## triclinic C18H18Cu3N18Na2O6 (P-1)
r²SCAN+rVV10 results
elastic stiffness constant C11: 20.6 GPa
elastic stiffness constant C12: 15.2 GPa
elastic stiffness constant C13: 9.6 GPa
elastic stiffness constant C22: 27.3 GPa
elastic stiffness constant C23: 11.5 GPa
elastic stiffness constant C33: 19.4 GPa

## hexagonal Sr3InN3 (strontium indium nitride) (P6_3/m)
r²SCAN results
B/G: 1.61
longitudinal speed of sound: 5.04 km s⁻¹
speed of sound (transverse waves): 2.94 km s⁻¹
average speed of sound: 3.26 km s⁻¹
θD: 355 K
glass limit of κ_lat: 0.81 W/(m·K)

## rhombohedral SmCoH6 (samarium cobalt hydride) (R-3m)
r²SCAN results
remark: 4f levels left out
calculated lowest direct bandgap: 2.26 eV

## orthorhombic intermetallic Pd14AgAl (Amm2)
r²SCAN results
Pd 4d orbital occupancy per atom: 9.3
centre of gravity of the occupied Pd 4d states with respect to the Fermi energy: -2.52 eV
Ag 4d orbital occupancy per atom: 9.8
centre of gravity of the occupied Ag 4d states with respect to the Fermi energy: -4.63 eV
Al 3p orbital occupancy per atom: 2.0
centre of gravity of the occupied Al 3p states with respect to the Fermi energy: -3.91 eV